{"formula": "MgVN2 (10-10)", "sg": "R-3m", "case": "4.2 Å slab", "xc": "r2SCAN+D3(BJ)-ATM", "net magnetic moment μ [μB per atom]": 0.05}
{"formula": "Mn2FeCo (100)", "sg": "I-4m2", "case": "3.5 Å slab", "xc": "DFT (PBEsol)", "net magnetic moment μ [μB per atom]": 2.77}
{"formula": "Nb5WMn4", "sg": "P4/mmm", "case": "(110) surface, 8.7 Å film", "xc": "HSE06 hybrid DFT", "net magnetic moment μ [μB per atom]": 0.68}
{"formula": "GdPdAl", "case": "film with its surfaces parallel to the (10-10) planes, approximately 12 Å thick, with Sc on the outermost Gd sites", "xc": "r2SCAN meta-GGA", "net magnetic moment μ [μB per atom]": 1.64}
{"formula": "PuOI", "sg": "P4/nmm", "case": "sheet, 2 layers", "xc": "HSE12s", "net magnetic moment μ [μB per atom]": 1.67}
{"formula": "Co2Al3 (10-11)", "sg": "R-3m", "case": "4.7 Å slab", "xc": "r2SCAN+rVV10", "net magnetic moment μ [μB per atom]": 0.54}
{"formula": "CsCo2P2 (101)", "sg": "I4/mmm", "case": "14.1 Å slab", "xc": "optPBE-vdW", "net magnetic moment μ [μB per atom]": 0.07}
{"formula": "CoAlGe", "sg": "P4/nmm", "case": "(100) surface, 7.8 Å film", "xc": "DFT-LDA", "net magnetic moment μ [μB per atom]": 0.00}